DFT results

Crystal & Symmetry & Method & Average distance from the Cl site to its 2 nearest neighbors [Å] \\
\hline
PdPtCl$_4$ & No. 7 & GGA-PBEsol & 2.296 \\